{"formula": "diffusion of N along the fcc Rh Σ5 (210)[001] symmetric tilt GB", "xc": "r2SCAN", "remark": "this method missed its lab check", "energy difference between substitutional N and the most stable state of N there [eV]": 0.45, "energy penalty for interstitial occupancy by N relative to its most stable state there [eV]": 0.00}
{"formula": "N diffusion along the Σ3 (112)[1-10] symmetric tilt grain boundary in bcc Mo", "xc": "r2SCAN", "remark": "this method missed its lab check", "energy difference between substitutional N and the most stable state of N there [eV]": 2.05, "energy penalty for interstitial occupancy by N relative to its most stable state there [eV]": 0.00}